Relaxed structures from a DFT study of CH2OH adsorbed on Mo(110) precovered with 2.3 (EtCp) per nm²

They can include metastable forms and reference structures, such as a clean host or a free molecule. Learned potentials proposed many of the starting structures, and made any amorphous part.

A slab (C29H39Mo100O), relaxed in rev-vdW-DF2 with the first 50 atoms held:
169
Lattice="13.6343 0 0 -4.5448 12.8545 0 0 0 25" pbc="T T F"
Mo 0 0 6
Mo 2.727 0 6
Mo 5.454 0 6
Mo 8.181 0 6
Mo 10.907 0 6
Mo -0.909 2.571 6
Mo 1.818 2.571 6
Mo 4.545 2.571 6
Mo 7.272 2.571 6
Mo 9.998 2.571 6
Mo -1.818 5.142 6
Mo 0.909 5.142 6
Mo 3.636 5.142 6
Mo 6.363 5.142 6
Mo 9.089 5.142 6
Mo -2.727 7.713 6
Mo 0 7.713 6
Mo 2.727 7.713 6
Mo 5.454 7.713 6
Mo 8.181 7.713 6
Mo -3.636 10.284 6
Mo -0.909 10.284 6
Mo 1.818 10.284 6
Mo 4.545 10.284 6
Mo 7.272 10.284 6
Mo 0.909 1.286 8.226
Mo 3.636 1.286 8.226
Mo 6.363 1.286 8.226
Mo 9.089 1.286 8.226
Mo 11.816 1.286 8.226
Mo 0 3.856 8.226
Mo 2.727 3.856 8.226
Mo 5.454 3.856 8.226
Mo 8.181 3.856 8.226
Mo 10.907 3.856 8.226
Mo -0.909 6.427 8.226
Mo 1.818 6.427 8.226
Mo 4.545 6.427 8.226
Mo 7.272 6.427 8.226
Mo 9.999 6.427 8.226
Mo -1.818 8.998 8.226
Mo 0.909 8.998 8.226
Mo 3.636 8.998 8.226
Mo 6.363 8.998 8.226
Mo 9.089 8.998 8.226
Mo -2.727 11.569 8.226
Mo 0 11.569 8.226
Mo 2.727 11.569 8.226
Mo 5.454 11.569 8.226
Mo 8.181 11.569 8.226
Mo 2.715 0.008 10.423
Mo 10.897 0 10.441
Mo 10.001 2.547 10.443
Mo -1.816 5.14 10.399
Mo 0.906 5.125 10.441
Mo -0.019 7.703 10.44
Mo 5.451 7.708 10.429
Mo 1.827 10.29 10.415
Mo 7.291 10.299 10.448
Mo 3.646 12.832 10.449
Mo -0.003 0.013 10.453
Mo 5.445 0.024 10.462
Mo -0.899 2.578 10.479
Mo 1.839 2.567 10.451
Mo 4.538 2.587 10.46
Mo 7.269 2.563 10.469
Mo 3.622 5.148 10.477
Mo 6.364 5.141 10.461
Mo 9.097 5.126 10.454
Mo 2.718 7.728 10.472
Mo 8.162 7.721 10.458
Mo 10.88 7.721 10.459
Mo -3.621 10.279 10.464
Mo -0.907 10.284 10.479
Mo 4.564 10.262 10.471
Mo 3.623 8.983 12.549
Mo 0.083 11.575 12.545
Mo 2.754 11.603 12.547
Mo 6.381 1.311 12.589
Mo 9.136 1.319 12.647
Mo 0.009 3.826 12.578
Mo 8.163 3.845 12.623
Mo 2.679 3.901 12.627
Mo 5.482 3.884 12.649
Mo 10.908 3.954 12.649
Mo 4.517 6.392 12.59
Mo 7.308 6.384 12.552
Mo -0.918 6.474 12.572
Mo 9.954 6.456 12.572
Mo 8.149 11.523 12.599
Mo 0.936 1.254 12.678
Mo 3.645 1.28 12.714
Mo 11.839 1.29 12.723
Mo 1.725 6.431 12.668
Mo 6.327 8.925 12.71
Mo -1.807 8.957 12.717
Mo 0.945 9.046 12.712
Mo 9.073 9.022 12.706
Mo 5.488 11.517 12.673
Mo -2.691 11.591 12.677
C 9.654 2.889 14.499
C 4.548 4.847 14.453
C -1.001 12.348 14.518
C 10.261 1.497 14.636
C 12.009 3.089 14.566
C 0.184 6.641 14.618
C -1.009 7.566 14.62
C 8.252 10.377 14.628
C 7.015 11.234 14.628
H 4.438 5.95 14.678
C 1.375 7.509 14.729
C -0.46 8.947 14.73
C 7.778 8.974 14.71
C 5.864 10.303 14.706
C 1.32 0.103 14.765
C 3.58 0.948 14.845
C 2.145 1.32 14.777
C 11.724 1.66 14.824
C 10.761 3.877 14.76
O 3.188 4.31 14.811
C -2.346 11.788 14.793
H -0.103 11.765 14.815
C 0.985 8.895 14.932
C 6.337 8.94 14.922
H 8.709 3.099 15.03
H -0.676 3.508 14.958
H 9.632 6.496 15.069
H 4.902 10.608 15.135
H 0.328 0.079 15.217
H 9.753 0.729 15.232
H 1.761 2.23 15.249
H 3.344 3.445 15.243
H 5.258 4.505 15.233
H 0.142 5.725 15.216
H 2.315 7.149 15.165
H -1.865 7.296 15.244
H 8.391 8.184 15.154
H -1.034 9.74 15.212
H 9.083 10.688 15.266
H 7.015 12.118 15.27
H -2.522 10.959 15.486
H 12.271 1.11 15.597
H 1.581 10.866 15.592
H 5.533 1.013 15.69
H 6.115 6.979 15.741
H 4.61 7.907 15.671
H 2.842 9.646 15.665
C 1.764 9.809 15.847
C 4.523 1.389 15.946
C 10.689 4.808 15.948
H 8.561 5.324 15.857
C 9.546 5.812 15.941
C 5.69 7.987 15.891
H 4.647 2.488 15.981
H 11.65 5.344 16.024
H 10.618 4.187 16.865
H 9.55 6.431 16.853
C 4.105 0.88 17.332
C 5.89 8.425 17.349
C 1.443 9.56 17.328
H -0.492 12.635 17.344
H 5.444 9.415 17.528
H 0.379 9.75 17.536
H 3.111 1.263 17.613
H 1.658 8.517 17.607
H 6.961 8.489 17.595
H 5.422 7.71 18.043
H 2.039 10.219 17.978
H 4.822 1.195 18.105

A slab (C29H39Mo100O), relaxed in rev-vdW-DF2 with the first 50 atoms held:
169
Lattice="13.6343 0 0 -4.5448 12.8545 0 0 0 25" pbc="T T F"
Mo 0 0 6
Mo 2.727 0 6
Mo 5.454 0 6
Mo 8.181 0 6
Mo 10.907 0 6
Mo -0.909 2.571 6
Mo 1.818 2.571 6
Mo 4.545 2.571 6
Mo 7.272 2.571 6
Mo 9.998 2.571 6
Mo -1.818 5.142 6
Mo 0.909 5.142 6
Mo 3.636 5.142 6
Mo 6.363 5.142 6
Mo 9.089 5.142 6
Mo -2.727 7.713 6
Mo 0 7.713 6
Mo 2.727 7.713 6
Mo 5.454 7.713 6
Mo 8.181 7.713 6
Mo -3.636 10.284 6
Mo -0.909 10.284 6
Mo 1.818 10.284 6
Mo 4.545 10.284 6
Mo 7.272 10.284 6
Mo 0.909 1.286 8.226
Mo 3.636 1.286 8.226
Mo 6.363 1.286 8.226
Mo 9.089 1.286 8.226
Mo 11.816 1.286 8.226
Mo 0 3.856 8.226
Mo 2.727 3.856 8.226
Mo 5.454 3.856 8.226
Mo 8.181 3.856 8.226
Mo 10.907 3.856 8.226
Mo -0.909 6.427 8.226
Mo 1.818 6.427 8.226
Mo 4.545 6.427 8.226
Mo 7.272 6.427 8.226
Mo 9.999 6.427 8.226
Mo -1.818 8.998 8.226
Mo 0.909 8.998 8.226
Mo 3.636 8.998 8.226
Mo 6.363 8.998 8.226
Mo 9.089 8.998 8.226
Mo -2.727 11.569 8.226
Mo 0 11.569 8.226
Mo 2.727 11.569 8.226
Mo 5.454 11.569 8.226
Mo 8.181 11.569 8.226
Mo -0.897 2.583 10.431
Mo 7.295 2.571 10.413
Mo 0.921 5.149 10.407
Mo -1.811 5.162 10.433
Mo 2.741 7.719 10.438
Mo 5.455 7.731 10.446
Mo 8.192 7.69 10.441
Mo 1.791 10.271 10.435
Mo 4.529 10.31 10.441
Mo 0 0.021 10.489
Mo 2.728 0.02 10.467
Mo 8.175 0.011 10.474
Mo 10.025 2.537 10.468
Mo 1.837 2.58 10.455
Mo 4.56 2.551 10.466
Mo 3.62 5.144 10.469
Mo 6.343 5.148 10.473
Mo 9.111 5.125 10.471
Mo -0.013 7.724 10.489
Mo 10.899 7.725 10.451
Mo -3.618 10.306 10.457
Mo -0.923 10.293 10.46
Mo 7.28 10.26 10.454
Mo 0.909 12.825 10.459
Mo 6.38 12.828 10.458
Mo 6.345 8.944 12.536
Mo 5.474 11.507 12.548
Mo 9.072 1.241 12.598
Mo 3.615 1.267 12.624
Mo 5.448 3.833 12.579
Mo -0.005 3.86 12.56
Mo 2.789 3.862 12.598
Mo 8.206 3.853 12.58
Mo 10.047 6.339 12.626
Mo -0.97 6.431 12.563
Mo 7.266 6.356 12.625
Mo 3.593 8.933 12.63
Mo 9.053 8.916 12.635
Mo 0.905 8.994 12.583
Mo 0.08 11.611 12.642
Mo 0.936 1.322 12.666
Mo 6.38 1.357 12.676
Mo 10.977 3.779 12.671
Mo 1.762 6.404 12.675
Mo -1.833 9.069 12.714
Mo -2.765 11.516 12.691
Mo 2.756 11.485 12.728
Mo 8.206 11.52 12.665
Mo 11.835 1.22 12.776
Mo 4.593 6.435 12.782
C 5.239 0.305 14.514
C 7.583 0.482 14.532
C 8.139 5.39 14.46
C 2.366 7.978 14.516
C 0.106 2.977 14.643
C -1.183 3.725 14.629
C 3.011 5.701 14.586
C 3.889 7.892 14.645
C 9.53 11.131 14.624
C 1.292 11.75 14.629
C -0.248 1.54 14.707
C 11.37 2.706 14.721
H 8.203 4.279 14.684
C 10.372 8.899 14.662
C 8.412 10.16 14.685
C -2.815 10.333 14.722
C 6.346 1.272 14.783
O 9.478 5.965 14.826
C 1.833 6.596 14.782
C 2.756 11.901 14.812
H 8.539 0.907 14.905
C 4.25 6.472 14.875
C 8.939 8.835 14.853
H 4.292 0.532 15.027
C 11.949 1.372 14.954
H 2.941 4.671 14.981
H 5.283 3.916 15.072
H -0.972 6.844 15.127
H -2.647 8.101 15.086
H 1.843 8.783 15.06
H 7.419 10.414 15.066
H 0.456 0.844 15.174
H 10.404 2.925 15.193
H 0.941 3.345 15.246
H -1.251 4.657 15.197
H 10.038 5.255 15.197
H 7.417 5.761 15.216
H 4.447 8.65 15.21
H 0.806 10.984 15.24
H 8.402 8.006 15.303
H -4.178 11.996 15.282
H 3.307 11.342 15.574
H -1.992 12.805 15.643
H 4.951 6.169 15.655
H -0.878 10.375 15.678
H 10.313 0.33 15.88
C 6.329 2.227 15.95
H 4.21 2.754 15.89
C 5.196 3.24 15.949
C -1.916 10.64 15.928
H 7.292 12.306 15.91
C 11.4 0.456 16.021
H 7.299 2.757 15.968
H 0.763 5.251 16.046
C 0.958 6.334 15.986
C -0.359 7.092 16.019
H -0.211 8.182 16
C -1.982 12.071 16.465
H -2.207 9.953 16.747
H 6.29 1.632 16.886
H 5.217 3.87 16.853
H 1.542 6.586 16.896
H -0.946 6.844 16.919
H -2.892 12.232 17.064
H -1.119 12.29 17.112
C 11.685 0.982 17.436
H 12.768 1.082 17.606
H 11.231 1.973 17.588
H 11.282 0.302 18.202

A slab (C29H39Mo100O), relaxed in rev-vdW-DF2 with the first 50 atoms held:
169
Lattice="13.6343 0 0 -4.5448 12.8545 0 0 0 25" pbc="T T F"
Mo 0 0 6
Mo 2.727 0 6
Mo 5.454 0 6
Mo 8.181 0 6
Mo 10.907 0 6
Mo -0.909 2.571 6
Mo 1.818 2.571 6
Mo 4.545 2.571 6
Mo 7.272 2.571 6
Mo 9.998 2.571 6
Mo -1.818 5.142 6
Mo 0.909 5.142 6
Mo 3.636 5.142 6
Mo 6.363 5.142 6
Mo 9.089 5.142 6
Mo -2.727 7.713 6
Mo 0 7.713 6
Mo 2.727 7.713 6
Mo 5.454 7.713 6
Mo 8.181 7.713 6
Mo -3.636 10.284 6
Mo -0.909 10.284 6
Mo 1.818 10.284 6
Mo 4.545 10.284 6
Mo 7.272 10.284 6
Mo 0.909 1.286 8.226
Mo 3.636 1.286 8.226
Mo 6.363 1.286 8.226
Mo 9.089 1.286 8.226
Mo 11.816 1.286 8.226
Mo 0 3.856 8.226
Mo 2.727 3.856 8.226
Mo 5.454 3.856 8.226
Mo 8.181 3.856 8.226
Mo 10.907 3.856 8.226
Mo -0.909 6.427 8.226
Mo 1.818 6.427 8.226
Mo 4.545 6.427 8.226
Mo 7.272 6.427 8.226
Mo 9.999 6.427 8.226
Mo -1.818 8.998 8.226
Mo 0.909 8.998 8.226
Mo 3.636 8.998 8.226
Mo 6.363 8.998 8.226
Mo 9.089 8.998 8.226
Mo -2.727 11.569 8.226
Mo 0 11.569 8.226
Mo 2.727 11.569 8.226
Mo 5.454 11.569 8.226
Mo 8.181 11.569 8.226
Mo -0.884 2.581 10.441
Mo 7.276 2.571 10.422
Mo 0.927 5.137 10.403
Mo -1.807 5.159 10.436
Mo 2.751 7.716 10.439
Mo 10.891 7.717 10.442
Mo -3.626 10.279 10.423
Mo -0.927 10.283 10.431
Mo 1.81 10.27 10.444
Mo 4.535 10.304 10.449
Mo 6.36 12.843 10.417
Mo -0.001 -0.001 10.485
Mo 2.716 0.009 10.472
Mo 8.161 0.009 10.474
Mo 1.852 2.56 10.471
Mo 4.567 2.559 10.47
Mo 10.008 2.55 10.469
Mo 3.62 5.15 10.465
Mo 9.104 5.132 10.473
Mo 6.345 5.153 10.478
Mo 0.001 7.717 10.479
Mo 5.463 7.743 10.456
Mo 8.192 7.696 10.451
Mo 7.288 10.258 10.472
Mo 0.893 12.835 10.45
Mo 9.097 1.287 12.547
Mo 5.437 11.546 12.537
Mo 0.001 3.825 12.575
Mo 2.802 3.865 12.598
Mo 5.466 3.859 12.552
Mo 8.21 3.874 12.592
Mo -0.95 6.425 12.558
Mo 7.291 6.391 12.635
Mo 10.046 6.383 12.626
Mo 0.922 8.986 12.572
Mo 3.593 8.956 12.647
Mo 6.385 8.959 12.588
Mo 0.047 11.594 12.595
Mo 8.117 11.566 12.553
Mo 3.662 1.249 12.721
Mo 11.796 1.224 12.726
Mo 0.924 1.344 12.717
Mo 6.41 1.327 12.715
Mo 10.99 3.818 12.667
Mo 1.758 6.384 12.668
Mo -1.81 8.995 12.663
Mo 9.1 8.997 12.705
Mo -2.756 11.533 12.677
Mo 2.701 11.557 12.696
Mo 4.593 6.433 12.768
C 8.18 5.456 14.466
C 2.316 7.92 14.505
C 9.218 10.783 14.529
C 0.11 2.74 14.623
C -1.113 3.626 14.61
C 3.005 5.66 14.569
C 3.834 7.867 14.648
C 1.168 11.822 14.627
C -0.057 12.706 14.633
C 4.979 1.244 14.736
C -0.395 1.344 14.736
C 11.355 2.716 14.709
H 8.243 4.35 14.696
C -3.033 8.935 14.733
C 2.331 12.745 14.714
O 9.519 6.026 14.83
C 1.808 6.529 14.771
C 9.18 9.324 14.835
C -2.194 10.143 14.756
C -3.061 11.319 14.802
H 8.336 11.383 14.833
C 6.42 1.259 14.937
C 11.793 1.343 14.935
C 4.228 6.453 14.864
H 6.525 8.354 14.931
H 2.959 4.62 14.954
H 1.772 8.715 15.042
H -0.998 6.738 15.111
H 3.288 12.427 15.146
H 0.207 0.565 15.21
H 4.371 2.045 15.175
H 10.403 3.022 15.164
H -1.091 4.532 15.222
H 10.088 5.307 15.172
H 7.459 5.839 15.217
H -2.709 8.005 15.195
H 4.353 8.637 15.226
H -1.201 10.148 15.211
H 0.955 3.045 15.251
H 1.149 10.934 15.27
H -0.894 12.4 15.264
H -2.868 12.156 15.476
H 8.166 2.289 15.641
H 4.94 6.154 15.638
H 6.551 10.011 15.626
H 9.96 0.533 15.667
H 6.741 12.236 15.682
H 6.662 3.21 15.771
C 6.848 8.966 15.806
C 11.041 0.438 15.879
C 7.095 2.202 15.897
H 0.767 5.153 16.018
C 0.939 6.242 15.971
C -0.392 6.977 16.011
H -0.261 8.07 16.017
C 8.348 8.806 15.988
H 8.593 7.745 16.145
H 6.284 8.597 16.678
H 1.517 6.494 16.885
H -0.979 6.702 16.902
H 8.665 9.339 16.909
C 11.318 0.772 17.352
C 6.948 1.747 17.357
H 7.41 0.759 17.508
H 12.385 0.646 17.589
H 5.887 1.668 17.639
H 11.045 1.814 17.578
H 10.741 0.116 18.021
H 7.433 2.458 18.043
